[DFT (PBE)] lutetium aluminum gallium oxide (LuAl2GaO6) in R3, rhombohedral: enthalpy of formation = -2.81 eV per atom
[DFT (PBE)] zinc tin oxide (Zn2SnO4) in Pbam, orthorhombic, under biaxial strain of +1% in the (001) plane: CBM effective mass = 0.15 m_e; vs experiment: unstrained Zn2SnO4 (Fd-3m): electron mass 0.23 m_e
[CHGNet 0.3.0 (machine-learned potential)] Sr2CdAlBi4 in I-4m2 (remark: doubtful: it relaxed to a cell whose proportions differ from the given one's by over 8%): V/N = 31.8 Å³/atom
[LDA (VWN)] cadmium manganese telluride (CdMnTe2) in P-3m1, trigonal: magnetization M = 1.06 Bohr magnetons per atom
[rVV10] Ge2Sb4SeTe7 in Cm, monoclinic, [010] axis strained uniaxially by -1.6%: V/N = 31.9 Å³/atom
[DFT-LDA] chromium manganese sulfide (Cr3MnS4) in P2/m, monoclinic (remark: not the ground state; doubtful: it includes the strain energy of another functional's geometry): enthalpy of formation = -0.55 eV per atom
[DFT (PBEsol)] MoSi2-type Cr2Al: min. optical phonon freq. at Γ (imag. as negative) = 213.3 1/cm
[DFT (PBE)] intermetallic CuIn in R-3m, rhombohedral, at a pressure of 15 GPa: calculated energy gap = 0.00 eV
[DFT (r2SCAN)] intermetallic RhIrAl2 in P4/mmm, tetragonal, with the lattice vectors of RhCoAl2: min. optical phonon freq. at Γ (imag. as negative) = 150.6 1/cm
[MACE-MPA-0 (machine-learned potential)] intermetallic FeCo3PtNi3 in Pmm2, orthorhombic, [010] axis strained uniaxially by +1.2%: V/N = 11.9 Å³/atom
[DFT (PBEsol)] Ba3SeTe2 in P3m1, trigonal, P3m1 ordering, 31% unlike pairs: enthalpy of formation = -1.81 eV per atom
[DFT (PBE)] Zn2SnSiO6 in R3, rhombohedral, under biaxial strain of +1% in the (0001) plane: calculated energy gap = 1.96 eV